First-principles data

* magnesium at the Σ5 (310)[001] symmetric tilt grain boundary in fcc rhodium, Rh substitutional site, 2.3 Å off the boundary plane, 1 solute/0.91 nm²: r²SCAN (remark: this method missed its lab check) ΔE_seg (bulk Rh substitutional reference, negative = exothermic segregation) -0.08 eV